Crystal	Space group	Case	Theory	Remark	Result
AlAs8Ga7	F-43m	Ni_Al, alloy with ordered site occupancies	HSE06	this method missed its lab check on levels	ZPL energy for electron capture by the 0 charge state 1.23 eV
reaction Mo(PhEt)2* → Mo(PhEt)* + PhEt* on Mo(111)	-	PhEt: ethylbenzene	rev-vdW-DF2	this method missed its lab check; an adsorbate's ring lies on the surface, and has nearly left its metal	barrier height from the adsorbed reactant to the transition state 0.15 eV
zinc-blende CSi	-	Ga_Si, 3C polytype, charge 0, spin 1/2, about C3v symmetry, nucleus: C with 3 Si at 1.86 Å and 1 Ga at 2.11 Å, with the most spin	r2SCAN on HSE06 geometries	-	∫(ρ↑ − ρ↓) dV over the atom's Voronoi cell 0.235 electrons
monoclinic O2Zr	P2_1/c	O_i, net spin moment: 0 μB for charge 0, 1 μB for charge -1	HSE06	a lower electronic state was found; one charge is never the lowest (negative U); such energies were too low in their lab check	E_abs for electron photoemission to the conduction band from q = -1 (vertical) 5.27 eV
CH4 on aluminum-terminated D0₂₃-structured ZrAl3(110)	-	-	detailed balance with unit sticking on r2SCAN+rVV10//rev-vdW-DF2	the same calculation in rev-vdW-DF2 missed its lab check on binding energies	desorption rate constant at 200 °C, log10(k/s⁻¹) 11.3; desorption rate constant at 300 °C, log10(k/s⁻¹) 11.4; desorption rate constant at 400 °C, log10(k/s⁻¹) 11.4
(0001)-oriented beta-Si3N4 with surface concentrations of 6.0 NH2/nm2 and 6.0 NH/nm2	-	reaction N-Ti(NH2)(NMe2)2* + NH3 → N-Ti(NH2)2(NMe2)* + HNMe2 (co-reactant's ligand exchange; following N-H* + Ti(NMe2)4 → N-Ti(NMe2)3* + HNMe2 and then N-Ti(NMe2)3* + NH3 → N-Ti(NH2)(NMe2)2* + HNMe2; the grafted Ti is bonded to one NH of the surface), slab area 1.50 nm² per cell	transition-state theory on rev-vdW-DF2//r2SCAN+rVV10	r2SCAN+rVV10 missed its lab check on barriers	log_10 r for barrier crossing from the gas phase (r in s⁻¹ per unoccupied site, p = 1 Torr, T = 100 °C) -5.6; log_10 r for barrier crossing from the gas phase (r in s⁻¹ per unoccupied site, p = 1 Torr, T = 200 °C) -3.9; log_10 r for barrier crossing from the gas phase (r in s⁻¹ per unoccupied site, p = 1 Torr, T = 300 °C) -2.7; log_10 r for barrier crossing from the gas phase (r in s⁻¹ per unoccupied site, p = 1 Torr, T = 400 °C) -1.9; log10 of the rate constant (s⁻¹) for reaction from the adsorbed state at 100 °C 0.8; log10 of the rate constant (s⁻¹) for reaction from the adsorbed state at 200 °C 3.2
Pt(111) surface, no adsorbates or surface termination groups	-	reaction Co(C5H5)(CO)* → Co(C5H5)* + CO* (further dissociation; following CoCp(CO)2 → Co(C5H5)(CO)* + CO*; the grafted Co is bonded to three Pt of the surface), periodic surface cell, 1.07 nm²	r2SCAN+rVV10	not checked against measurements; its electronic state is in doubt	activation energy from the start of the reaction path 0.27 eV; E_a,rev 0.59 eV
an isolated pair of neutral Hf and Tl atoms	-	lowest electronic state found, head-on collision, by centre-of-mass energy	scalar-relativistic Hartree-Fock	not checked against measurements; lacks spin-orbit coupling, which matters here	turning-point distance for a collision energy of 1 eV 2.411 Å; turning-point distance for a collision energy of 3 eV 2.196 Å; turning-point distance for a collision energy of 10 eV 1.902 Å; turning-point distance for a collision energy of 30 eV 1.598 Å; turning-point distance for a collision energy of 100 eV 1.279 Å
(2×1)-reconstructed Si0.5Ge0.5(100) surface with each dimer atom capped by a single hydrogen atom	-	reaction Si-H* + Ti(NMe2)4 → Si-Ti(NMe2)3* + HNMe2 (ligand exchange on a hydrogen-ended surface), periodic surface cell, 1.22 nm²	ωB97M-V//r2SCAN+rVV10	not checked against measurements; a lower path may exist; one random arrangement of the alloy; the saddle covers only part of the step	activation energy from the adsorbed state 0.82 eV; ΔE_TS with reactants at infinite separation as reference 0.06 eV; backward barrier from the adsorbed products 0.35 eV; maximum uphill energy along the full pathway through desorption, from any state to any later one 0.82 eV
amorphous phase of In-Ga-Zn-O with 1:4:1 cation stoichiometry	-	O atom (bonded to 1 In and 2 Ga; 3.03 Å from the defect) at an O vacancy (charge +2; the missing O was bonded to 3 Ga; nearest metals Ga at 1.6 Å, Ga at 2.3 Å, Ga at 3.0 Å, Ga at 3.2 Å and Ga at 3.3 Å)	r2SCAN	not checked against measurements; a learned potential made the glass; includes a lasting rearrangement of the glass; without the cell's charged background, about 0.2 eV higher per unit of positive charge; with the core hole its sign may differ	O 1s binding energy shift in the initial-state approximation, relative to the O mean in the pristine film -0.50 eV; initial-state O 1s core-level binding energy shift relative to the same atom in the defect-free structure -0.02 eV
a-HfO2/a-InGaZnO4 stack	-	O atom (bonded to 3 Hf at 2.06 to 2.56 Å and 1 Zn at 2.13 Å; 2.2 Å from the defect's centre; 1.6 Å into the amorphous HfO2 from the interface) at an O vacancy (charge +2; 3.3 Å into the amorphous HfO2 from the interface) in a stack	HSE06	one small model of the interface	O IAO charge (ground state) -0.88 e
an N vacancy near the interface of SiO2 on the polar faces of GaN	-	3.9 Å into the GaN from interface 1, the Ga face, (0001), of GaN against SiO2, total charge +1, reaction: the N vacancy + H2 → 2 H on its cations	r2SCAN	one path at one site in one model; the H2 is bound to the site; the products have a lower arrangement; not checked against measurements	E_a,rev 1.92 eV; E_FS − E_IS -1.87 eV